{"formula": "CaHgCdF6", "sg": "P42nm", "xc": "r2SCAN", "electron band mass [m_0]": 0.58}